First-principles data

Within DFT-r2SCAN, ordered Sr$_{0.5}$Ca$_{0.5}$CO$_3$ (No. 26) is found to have a density of 3.34 g/cm³, an energy above competing phases of 3 meV/atom and a cohesive energy of 6.06 eV/atom.
Within DFT-r2SCAN, Hf$_3$Pt$_3$Sb$_4$ (No. 220) is found to have a density of 12.85 g/cm³ and a cohesive energy of 5.42 eV/atom.
Pt$_4$Cu$_3$Al (No. 229) was studied in DFT-r2SCAN, where its density equals 15.31 g/cm³, its cohesive energy equals 5.20 eV/atom and its states at Fermi level equals 0.20 per eV per atom.
Within optB86b-vdW, SiF$_4$ (No. 217) is found to have a density of 2.20 g/cm³ and an energy above competing phases of -3131 meV/atom. Measurements on it find a density of 2.12 g/cm³ (cubic).